DFT results

[DFT-r2SCAN] PdCoGe (P4/nmm), on the lattice of IrPdGe: ⟨d_NN⟩ = 2.479 Å, average distance from the Co site to its 12 nearest neighbors = 2.720 Å
[vdW-DF-cx] NbVSe4 (P-6m2), -0.8% biaxial strain in the (0001) plane: magnetic moment per atom = 0.14 μB per atom
[DFT-r2SCAN] LuLiRb2Cl6 (R-3m), on the lattice of Cs2LiLuCl6 (remark: doubtful: the result may have an error that comes from the set-up or the analysis): average electron effective mass = 0.80 m_0
[DFT-r2SCAN] Ba2FeNbO6 (P4/mmm), P4/mmm order with 33% unlike pairs (remark: not the ground state): DOS within ~0.4 eV of E_F = 0.120 states/eV per atom, spin polarisation of the electronic states near the Fermi level = -35.20 %, maximum spin magnetic moment on a single atom = 3.955 Bohr magnetons